DFT results

Task: estimate the PBEsol result for CoPt2NiAl4 in Amm2 (+3% biaxial strain in the (001) plane).
Answer: unit-cell edge length a 4.395 Å, unit-cell parameter b 5.782 Å, c 8.441 Å, density 9.533 g/cm³, average distance from each atom to its closest neighbor 2.503 Å and shortest Al nearest-neighbour distance 2.477 Å

Task: estimate the PBE result for In₄AlAs₂Sb₃ in R3m.
Answer: unit-cell edge length a 4.508 Å, c 55.26 Å, density 5.130 g/cm³ and average distance from each atom to its closest neighbor 2.708 Å

Task: estimate the PBEsol result for ZrTiO4 in P-4m2.
Answer: unit-cell edge length a 3.480 Å, c 5.152 Å, density 5.405 g/cm³, average distance from each atom to its closest neighbor 1.983 Å, shortest Zr nearest-neighbour distance 2.012 Å and longest Zr bond length in the first coordination shell 2.012 Å
Measurements on ZrTiO4 (orthorhombic, Pbcn) find a density of 5.15 g/cm³ (theoretical density from unit cell).

Q: What does PBE+U give for Na₃LuV₂O₈ in P2₁/c?
A: The unit-cell edge length a is 5.566 Å, the unit-cell parameter b is 9.747 Å, the c is 8.875 Å and the interaxial angle β in the conventional cell is 125.2 deg.

Task: estimate the PBEsol result for Y₂InN₃ in P3̄m1.
Answer: unit-cell edge length a 3.417 Å, c 8.116 Å, density 6.770 g/cm³, average distance from each atom to its closest neighbor 2.384 Å, shortest In nearest-neighbour distance 2.375 Å and longest In bond length in the first coordination shell 2.375 Å

Task: estimate the r²SCAN result for HfWO₅ in Pm (under uniaxial strain of +2.4% in the [001] direction).
Answer: unit-cell edge length a 3.858 Å, unit-cell parameter b 3.784 Å, c 6.686 Å, density 7.627 g/cm³, average distance from each atom to its closest neighbor 1.890 Å and shortest Hf nearest-neighbour distance 1.963 Å

Task: estimate the PBEsol result for SiO2 in Ima2.
Answer: unit-cell edge length a 9.865 Å, unit-cell parameter b 8.612 Å, c 5.141 Å, density 1.827 g/cm³, average distance from each atom to its closest neighbor 1.616 Å and shortest O nearest-neighbour distance 1.609 Å
When SiO2 (amorphous, fused quartz glass) is measured, the density is 2.2 g/cm³ (293 K).

Q: What does PBEsol give for YTlBr₄ in Cmmm (under uniaxial strain of +0.75% in the [001] direction)?
A: The unit-cell edge length a is 10.18 Å, the unit-cell parameter b is 10.44 Å, the c is 4.256 Å, the density is 4.501 g/cm³, the average distance from each atom to its closest neighbor is 2.833 Å and the shortest Br nearest-neighbour distance is 2.718 Å.